Crystal  Space group  Case  Functional  Surface energy per unit area [J m-2]
Nd3TlN  Pm-3m  (110) surface  DFT (r2SCAN)  1.16
zinc beryllium selenide ZnBe2Se3  Cc  (33-1) surface  r2SCAN+rVV10  0.65